First-principles data

Q: What does HSE06 hybrid DFT give for Cu2InAlS4 [Fmm2]?
A: The volume is 19.9 Å³/atom.

Task: estimate the DFT (PBEsol) result for the (100) Ag2CaGeSi surface [I4mm] (4.3 Å film).
Answer: electron work function 3.73 eV

Task: estimate the BEEF-vdW result for V4InC2As [P-6m2].
Answer: density of electronic states g(E) within roughly 0.2 eV on either side of the Fermi level 0.659 states/eV per atom

Task: estimate the DFT (PBEsol) result for the (110) ZnCoMn2 surface [P4mm] (4.0 Å film).
Answer: net magnetization 1.87 Bohr magnetons per atom

Q: What does r2SCAN meta-GGA give for the (110) Ti3Pb2O8 surface [C2/m] (10.6 Å film)?
A: The VBM depth below vacuum is 5.71 eV.

Q: What does r2SCAN meta-GGA give for the (110) PdRuTi4 surface [P4/mmm] (8.6 Å film)?
A: The surface energy σ is 2.18 J m⁻².

Task: estimate the r2SCAN meta-GGA result for indium monobismuthide [P-6m2].
Answer: enthalpy of formation 0.12 eV atom⁻¹

Task: estimate the DFT (PBEsol) result for the (010) Ga2In2BAs5 surface [Cm] (5.9 Å film).
Answer: CBM depth below vacuum 4.88 eV

Task: estimate the DFT (PBEsol) result for Ba2Cu2CoO2Se2 [I4/mmm].
Answer: density of electronic states g(E) within roughly 0.4 eV on either side of the Fermi level 0.485 states/eV per atom, spin polarization near the Fermi level -53.23 % and largest local spin magnetic moment μ_spin 1.803 μB

Q: What does r2SCAN+SOC give for Ga substituting for Si (3-fold site) in Yb3Si5 [P31m] (1 in 15)?
A: The density of electronic states g(E) within roughly 0.4 eV on either side of the Fermi level is 3.624 states/eV per atom.

Task: estimate the DFT-LDA result for an ultrathin sheet of Co2MnSe6 [C2/m] (1 layer).
Answer: enthalpy of formation -0.28 eV atom⁻¹

Q: What does r2SCAN meta-GGA give for a neutral Li interstitial in CaH2O2 [P-3m1] (70-atom cell, from the pure elements)?
A: The E_f is 1.14 eV.